Simulation summary

[r2SCAN] tetragonal CuCaSeF [P4/nmm], neutral Cu vacancy (VCu), at the Cu-rich extreme: formation energy = 0.06 eV
[r2SCAN] SrNi2As2 [I4/mmm], neutral Sr vacancy, Sr-rich: formation energy = 3.38 eV
[r2SCAN] tetragonal GaZn2AgSe4 [I-42m], neutral Ag vacancy (VAg), at the Ag-rich extreme: formation energy = 0.93 eV
[r2SCAN] YbOs2Si2 [I4/mmm], neutral Os vacancy, Os-rich: formation energy = 1.79 eV